Simulation summary

Within r2SCAN, the Li-Sn pair (Li(i)–Sn(Hf)) in monoclinic HfO2 (q = -1) (remark: such values missed their lab check) is found to have an initial-state O 1s binding-energy shift from the perfect crystal (one atom 1.9 Å from the defect's centre, the lower in value of 2 sorts there) of -0.61 eV, an initial-state O 1s binding-energy shift from the perfect crystal (one atom 1.9 Å from the defect's centre, the higher in value of 2 sorts there) of -0.54 eV, an initial-state O 1s binding-energy shift from the perfect crystal (one atom 2.2 Å from the defect's centre) of -0.61 eV, an initial-state O 1s binding-energy shift from the perfect crystal (one atom 2.4 Å from the defect's centre) of -0.51 eV, an initial-state O 1s binding-energy shift from the perfect crystal (one atom 2.6 Å from the defect's centre) of -0.11 eV and an initial-state O 1s binding-energy shift from the perfect crystal (one atom 2.8 Å from the defect's centre) of -0.41 eV. Ni on Cu sites at the (211) twin boundary in θ-CuAl2 (solute coverage of one atom per 0.74 nm²) was studied in RPBE (remark: not checked against measurements), where its Rice-Wang change in the work of separation per solute atom (negative if embrittling) (solute at its most stable site on either fracture surface) equals 0.04 eV. An ordered monolayer of the thiol C6H5F9S (R-SH → RS* + ½ H2, R = 1H,1H,2H,2H-perfluorohexyl) on bare Al(111) surface was studied in optB88-vdW on rev-vdW-DF2 geometries (remark: this kind of calculation missed its lab check), where its packing density with the lowest energy per molecule (out of 2.42, 2.9 and 3.63) equals 3.63 molecules/nm². Within optB88-vdW//rev-vdW-DF2, SiH2I2* on Si-terminated NbSi2(10-12) precovered by N(CH3)2* at 3.9 nm⁻² (surface cell area 1.53 nm²) (remark: the same calculation in rev-vdW-DF2 missed its lab check on clean surfaces; an adsorbed state may be short-lived; it may split as it lands) is found to have an adsorption energy (negative if bound) of -0.51 eV. Within PBE0-D3(BJ)//ωB97X-D3(BJ), the gas-phase dissociation Y(iPr)Cl2 → Y(iPr)Cl + Cl (remark: not checked against measurements) is found to have a bond dissociation energy at 0 K of 5.30 eV. an interstitial O2 molecule in amorphous In-Ga-Zn oxide (In:Ga:Zn = 1:1:2) (averaged over sites neighbouring voids) was studied in DD-PBE0 (remark: a learned potential made the glass; not checked against measurements; it may sooner change its charge at most sites; a lower hop is often missed; one hop doesn't show how mobile it is; the sites that gave a value needn't be typical), where its lowest single-hop barrier (charge 0, O2 moves to another place) equals 1.82 eV. N on Si's site with added H near the interface of SiO2 on Si(001) (model 2) (0.8 Å into the amorphous SiO2 from interface 1) was studied in r2SCAN (remark: one site in one model; includes a wider rearrangement of the stack; its depth differs with its charge; not checked against measurements), where its binding energy (positive if bound) relative to a free H atom (charge 0 before and after) equals 4.86 eV and its binding energy (positive if bound) relative to a free H atom (Fermi level at the CBM of Si) equals 4.04 eV. Substitutional Ag on the Si site (AgSi) in zinc-blende Si0.5Ge0.5 [F-43m, #216] (an ordered alloy, charge -1, spin 1, about C3v symmetry, nucleus: Ge with 4 Si at 2.40 to 2.41 Å, 6.05 Å from the atom with the most spin, mean of 6 alike) was studied in r²SCAN on HSE06 geometries (remark: the ground state is unsure; the isotropic part lacks core polarization), where its isotropic ⁷³Ge hyperfine coupling a equals -5.90 MHz and its axial ⁷³Ge hyperfine coupling b (A∥ = a + 2b) equals -0.98 MHz. An ordered monolayer of the alcohol C18H38O (R-OH → RO* + ½ H2, R = octadecyl) on bare Co(0001) surface (1-molecule cell, 4.76 molecules/nm²) was studied in BEEF-vdW on rev-vdW-DF2 geometries (remark: this kind of calculation missed its lab check; such changes were mostly too negative), where its change in work function on coating equals -1.94 eV. chd* → cyclo[CH2CHCHCHCHCH]* + H* on Rh(111) with 3.0 CH2CHCH2 nm⁻² preadsorbed (1.01 nm² cell, chd: 1,3-cyclohexadiene) was studied in r²SCAN+rVV10//rev-vdW-DF2 (remark: the same calculation in rev-vdW-DF2 missed its lab check on clean surfaces' barriers; the barrier may be too high, as the path starts above the reactants' lowest state; the layer rearranges into a higher form than its reference, and a lower one may exist; any barrier to entering the layer is left out; the slab's lower magnetic state isn't used), where its energy of the transition state relative to the gas-phase reactant equals -1.32 eV. Ta-for-Ni substitution in amorphous Ni50Ta50 (site-averaged) was studied in r2SCAN (remark: not checked against measurements; a learned potential made the glass; only 2 sites gave a value), where its substitution energy (against bulk Ta and bulk Ni) equals 1.06 eV. the aqueous cleavage of the Ti-O bond of TiF3-OTi(OH)3 (a cluster model of TiO2) by acid hydrolysis with H3O⁺ (3 further explicit waters, etchant at 1 mol/L, hydrolysis) was studied in ωB97M-V/SMD//B3LYP-D4 (remark: this method missed its lab check; the change with temperature is unreliable; the metal has fewer neighbors than in many solids, so may react far more easily than its film; the metal may hold too few waters; ωB97M-V's barriers on metals are below measured ones; forms with a further bridge, which can be much lower, were left out), where its Gibbs energy barrier at 80 °C (largest rise from the reactants or any minimum reached first) equals 53.3 kJ/mol, its log10 of the Eyring rate per bond in s⁻¹ (80 °C, 1 mol/L of etchant) equals 5.0, its Gibbs energy barrier at 160 °C (largest rise from the reactants or any minimum reached first) equals 53.7 kJ/mol and its log10 of the Eyring rate per bond in s⁻¹ (160 °C, 1 mol/L of etchant) equals 6.5. Within rev-vdW-DF2, CH3CH(CH3)NCHCNCH(CH3)CH3 on the mixed cobalt/silicon-terminated CoSi2 (110) surface is found to have a shortest bond from adsorbate N to surface Si of 1.86 Å, a shortest bond from adsorbate C to surface Si of 1.84 Å, a shortest bond from adsorbate C to surface Co of 2.13 Å, a shortest bond from adsorbate N to surface Co of 2.00 Å, a longest C-C bond length within the adsorbate of 1.53 Å and a longest C-N bond length within the adsorbate of 1.50 Å. A gain peak (mostly the symmetric C-H stretch of CH3 bonded to Pt) in the infrared difference spectrum (after less before, reacting groups only, field normal to the surface, 20 cm-1 line width) of the step Pt(MeCp)Me3 → C9H15Pt* + H* (Pt(MeCp)Me3 dissociates at a C-H bond of the ring's methyl) on clean Ir(111) surface (cell area 1.0 nm²) was studied in r²SCAN+rVV10 (remark: such values missed their lab check in r2SCAN+rVV10; the product may have lower forms), where its harmonic wavenumber equals 3017 cm-1. Within r²SCAN+rVV10, the ligand transfer F* + GeCl4 → Cl* + GeFCl3, which hands Cl to a top Al atom (originally bonded to 2 O and 2 F) on amorphous Al2O3 (7.2 F nm⁻²) (1.11 nm² surface cell) (remark: one patch of a glass that a learned potential made; the surface is metastable, as it has a lower form) is found to have a length of the new Cl-Al bond in the product of 2.08 Å. HCOOH* decomposition to HCOO* + H* over Mo(110) in the presence of coadsorbed ethylcyclopentadienyl (EtCp) at 2.3 nm⁻² (surface cell area 1.75 nm²) was studied in optB88-vdW//rev-vdW-DF2 (remark: not checked against measurements), where its reaction energy (each species adsorbed separately) equals -1.22 eV. The etch step (*Ge)SiH(OH)2 → *GeH + Si(OH)2(g) (Si(OH)2 leaving) on slab of Ge(111) whose top-layer atoms are each capped with one H (1.25 nm² surface cell) was studied in transition-state theory on RPBE//r²SCAN+rVV10 (remark: r2SCAN+rVV10 missed its lab check on barriers; the group first parts from its back bond), where its log10 of the rate constant of crossing the barrier in s⁻¹ (25 °C) equals -17.5, its log10 of the rate constant of crossing the barrier in s⁻¹ (250 °C) equals -4.4 and its log10 of the rate constant of crossing the barrier in s⁻¹ (600 °C) equals 2.6. Within r²SCAN-D4/SMD//B3LYP-D4, HF attack on a WO2(OH)-OWO2OH cluster representing WO3 with W–O bond rupture in aqueous medium (1 further explicit water, [etchant] = 1 M, path with the metal binding the incoming group first) (remark: this method missed its lab check; the change with temperature is unreliable; the vibrations don't confirm a saddle; the metal has fewer neighbors than in many solids, so may react far more easily than its film; the metal may hold too few waters; ωB97M-V's barriers on metals are below measured ones; forms with a further bridge, which can be much lower, were left out) is found to have a log10 of the Eyring rate per bond in s⁻¹ (80 °C, 1 mol/L of etchant) of 5.5. Within LAK on r²SCAN geometries, an In atom (bonded to 5 O; to 6 O without the defect; 2.30 Å from the defect) at an O vacancy (charge +2; the missing O was bonded to 2 In and 1 Zn; nearest metals In at 2.3 Å, Zn at 2.4 Å, In at 2.6 Å, Zn at 2.9 Å and In at 3.1 Å) in amorphous In-Ga-Zn-O (In:Ga:Zn = 4:1:1) (remark: such values missed their lab check, which had only other elements; a learned potential made the glass; the sign means little, as η is near 1) is found to have a quadrupole coupling C_Q of ¹¹⁵In of 379 MHz. One HF molecule in a-SiOₓ (x = 1.5, Si44O66 model) (at one cell's bottleneck, in a ring of 7 Si and 5 O atoms, centred 2.16 Å from the nearest atom of the undisturbed glass, closest contact H to O 1.61 Å, at the transition state) was studied in r²SCAN+rVV10 (remark: the glass is a bond-switching model), where its Bader charge of the molecule equals -0.06 e, its bond length in the molecule equals 0.959 Å, its largest displacement of an atom of the glass equals 0.43 Å and its strain energy of the glass equals 0.31 eV. Within CCSD(T)//ωB97X-D3(BJ), the protonolysis reaction Ga(CH3O)(CH3)2(g) + CH3OH(g) → Ga(CH3O)2(CH3)(g) + CH4(g) (remark: the same calculation in ωB97M-V missed its lab check on activation energies; its basis overbinds saddles with such heavy atoms, so the barrier is probably too low) is found to have an activation enthalpy at 298 K (from separated reactants, singlet path) of 49.5 kJ/mol. a wurtzite Al0.67Sc0.33N(0001) film sandwiched between two Pt(111) electrodes under short-circuit boundary conditions (8 cation planes thick, ordered alloy with zigzag chains of the rarer cation, fcc Pt strained to fit the film, abrupt single-domain model, with Ru in place of the metal of the electrode's first plane at its top interface) was studied in spin-polarized r²SCAN+rVV10 on geometries relaxed without spin (remark: not checked against measurements; an electrode reconstructed), where its energy difference between the polarities (polarized up minus down) equals 1.40 J/m². A Si atom (in C8H21N2Si; bonded to 2 H and 2 N, and to 2 W of the surface) of reacted SiH2(NEt2)2 (split into C8H21N2Si (on W) and H (on W)) on bare W(110) (coverage 0.67 per nm²) was studied in r²SCAN+rVV10 (remark: other products may be lower), where its shortest bond length Si-H equals 1.70 Å, its longest bond length Si-H equals 1.71 Å, its shortest bond length Si-N equals 1.72 Å, its longest bond length Si-N equals 1.85 Å, its bond length Si-W (to the surface) equals 2.52 Å and its height above the adsorbate-free surface's top heavy atom equals 2.1 Å. the reaction Al(N(CH3)2)2Cl* → Al(N(CH3)2)2* + Cl* on Al-terminated D023-ZrAl3(110) was studied in r²SCAN+rVV10//rev-vdW-DF2 (remark: this method puts whole depositions too far uphill), where its reaction energy (each species adsorbed separately) equals 0.14 eV. Within r²SCAN on r²SCAN+rVV10 geometries, the reaction Zn-O + NH3 → Zn-NH2 + H-O of one molecule with one Zn-O bond in a-ZnSnO3 (single 2.01 Å bond chosen for low ETS, 4 O around the attacked Zn, 2 Sn and 1 Zn around the leaving O, whose other bonds make 98° and 132° with this one) (remark: not checked against measurements; a learned potential made the glass; other bonds change too; the search is unsure in glasses with a metal; the energy may include a settling of the glass) is found to have an energy of the molecule beside the bond before it reacts (relative to the free gas and the empty glass) of 0.40 eV. CH2C(CH2)NH2(a) → CH2C(CH2)NH(a) + H(a) on the Al-terminated (100) face of NiAl was studied in r²SCAN+rVV10//rev-vdW-DF2 (remark: the same calculation in rev-vdW-DF2 missed its lab check), where its activation barrier from the adsorbed reactant equals 0.92 eV. An O vacancy holding one H (charge 0; with one electron trapped on metals) in amorphous Ga-Zn oxide (Ga:Zn = 1:5) was studied in HSE06 on r²SCAN geometries (remark: not checked against measurements; a learned potential made the glass; such forms are almost never the stable ones; most sites may ionize in a larger cell; some sites aren't minima in HSE06), where its standard deviation of the whole ESR pattern from In, Ga and H hyperfine splittings (mean over 25 sites) equals 42.1 mT, its standard deviation of the whole ESR pattern from In, Ga and H hyperfine splittings (lowest of 25 sites) equals 0.4 mT, its standard deviation of the whole ESR pattern from In, Ga and H hyperfine splittings (highest of 25 sites) equals 142.8 mT and its scatter (1σ) of the standard deviation of the whole ESR pattern from In, Ga and H hyperfine splittings (over 25 sites) equals 45.1 mT. The P-Mg pair (PIn–MgIn) in InP (charge -1, C1 symmetry, atom: the defect's Mg, with 4 P as neighbours) was studied in r2SCAN (remark: further local modes may be missing), where its single-atom (Einstein) wavenumber (stiffest axis, with all other atoms held) equals 285 cm-1, its single-atom (Einstein) wavenumber (middle axis, with all other atoms held) equals 264 cm-1 and its single-atom (Einstein) wavenumber (softest axis, with all other atoms held) equals 237 cm-1. Within r2SCAN, Y on Hf's site next to a vacancy of O in HfSiO4 [I41/amd] (charge +1) (remark: such values missed their lab check) is found to have an initial-state O 1s binding-energy shift from the perfect crystal (one atom 3.2 Å from the defect's centre, the higher in value of 2 sorts there) of 0.41 eV, an initial-state O 1s binding-energy shift from the perfect crystal (one atom 3.3 Å from the defect's centre) of 0.43 eV, an initial-state O 1s binding-energy shift from the perfect crystal (mean over 2 atoms 3.4 Å from the defect's centre) of 0.21 eV, an initial-state Si 2p binding-energy shift from the perfect crystal (one atom 3.5 Å from the defect's centre) of 0.76 eV, an initial-state O 1s binding-energy shift from the perfect crystal (one atom 3.5 Å from the defect's centre) of 0.84 eV and an initial-state O 1s binding-energy shift from the perfect crystal (one atom 4.5 Å from the defect's centre) of 0.45 eV. The etch step (*Si)(*SiH)2Si(NH2) + HCl(g) → (*Si)(*SiH)SiCl(NH2) + *SiH2 (HCl breaking the Si-Si chain bond) on Si(110), with one H on each top Si atom (1.25 nm² cell) was studied in r²SCAN+rVV10, where its zero-point correction to the activation barrier (from the adsorbed state) equals -0.05 eV, its zero-point correction to the transition-state energy (relative to the separated reactants) equals 0.02 eV, its zero-point correction to the adsorption energy before reaction equals 0.07 eV and its zero-point correction to the reaction energy (from the separated reactants to the product) equals 0.08 eV. The H-Hf pair (H(i)–Hf(Ga)) in beta-Ga2O3 (ground-state structure at each charge state q) was studied in DD-r²SCAN (remark: not checked against measurements), where its relaxation volume (charge 0) equals 11.9 Å³, its slope of the formation energy with tensile biaxial strain in the (001) plane (charge 0) equals -253 meV/% and its slope of the formation energy with tensile strain under uniaxial stress along [100] (charge 0) equals -72 meV/%. The reaction La* + 3 Cl* + 3 H2O(g) → La vacancy + La(OH)3(g) + 3 HCl(g) at a top La atom (originally bonded to 8 Cl) on LaCl3(10-10) slab (1.96 nm² surface cell) was studied in r²SCAN+rVV10 (remark: this method missed its lab check on which materials etch), where its overall reaction energy per atom removed equals 6.98 eV.